Calculated properties

SrLi2SiTe4 (I-42m) (+2.4% biaxial strain in the (001) plane, other dimensions held) was studied in PBEsol (remark: without LO-TO splitting), where its maximum zone-center phonon frequency (no LO-TO splitting) equals 342 1/cm.